At the HSE06 level, B on N's site next to Mg on B's site in h-BN (space group P63/mmc) (at the measured lattice, charge +2, spin 1/2, about Cs symmetry, nucleus: B with 3 N at 1.44 to 1.47 Å, 2.66 Å from the atom with the most spin, mean of 2 alike) shows a ¹¹B quadrupolar coupling constant CQ of 3.74 MHz, an electric field gradient asymmetry parameter of 0.20, a Voronoi atomic spin population ρ of 0.004 electrons, a s-orbital spin population in the atom's PAW sphere of 0.001 electrons and a site-projected net spin of p character (PAW sphere) of 0.002 electrons.